Within B3LYP+SOC, ordered Mg0.5Hg0.5Te in P-4m2, No. 115 (+0.5% (001) biaxial strain) is found to have an atomic volume of 36.2 Å^3/atom.
Within MACE-MPA-0 (machine-learned potential), CdBe3S3Se in Pmm2, No. 25 (uniaxially strained by +3% along [100]) (remark: without LO-TO splitting) is found to have a highest phonon wavenumber at q = 0 (without LO–TO splitting) of 561 cm-1.
Sr3In2O5Se in P4/mmm was studied in DFT-r2SCAN, where its calculated direct band gap equals 1.419 eV.
BeAg2GeS4 in I-4, No. 82 (+1.12% shear, axes [110] and [001]) was studied in DFT-r2SCAN, where its static k value equals 9.1.
Within optB88-vdW, Zr4PdPt in P4/mmm is found to have an E_form of -0.64 eV/atom.
CaRhZn2 in R3m was studied in DFT-PBEsol, where its E_form equals -0.32 eV/atom.
Nb3Ni2 intermetallic in I4/mmm, No. 139 was studied in DFT-r2SCAN, where its atomic volume equals 15.1 Å^3/atom.
Within PET-MAD-S 1.6 (machine-learned potential), Cu2PbSe2Te in Imm2 (remark: without LO-TO splitting) is found to have a highest phonon wavenumber at q = 0 (without LO–TO splitting) of 201 cm-1.
Within PBEsol+D3(BJ), magnesium indium oxide (Mg2In2O5) in R3m, No. 160 (uniaxially strained by +3% along [0001]) is found to have a calculated direct band gap of 1.555 eV.
Within DFT (LDA), calcium platinum copper silicide (CaPtCuSi2) in I-4m2, No. 119 is found to have an E_form of -0.73 eV/atom.
Within DFT-HSE06, NaBeBi intermetallic in P63/mmc, No. 194 is found to have a K0 of 32 GPa.
Within DFT-r2SCAN, chalcopyrite CdGeAs2 (uniaxially strained by -1.5% along [110]) is found to have a calculated electronic band gap of 0.18 eV. As measured, unstrained CdGeAs2 (I-42d) has a band gap of 0.53 eV (0 K).
rubidium nitride (RbN3) in P4/mmm, No. 123 was studied in DD-r2SCANH, where its calculated electronic band gap equals 7.18 eV.
strontium silver copper selenide (Sr2AgCuSe4) in C2/m, No. 12 was studied in HSE12, where its calculated electronic band gap equals 0.77 eV.
Zr2CN4 in P-3m1, No. 164 was studied in DFT-r2SCAN, where its mh* (harmonic average over directions) equals 2.470 mₑ.
Ca4AsSeSCl in I-4m2 (-0.5% uniaxial strain along [100]) was studied in DFT (LDA), where its calculated direct band gap equals 1.283 eV.